Simulation summary

| Formula | Symmetry | Method | Atomic volume [A^3/atom] |
|---|---|---|---|
| Cd8Ga8BiP7S8 | P1 | r2SCANh | 23.1 |